Within DFT (r2SCAN), Ti2GeC (R-3m) is found to have a density of states at the Fermi level of 0.54 per eV per atom.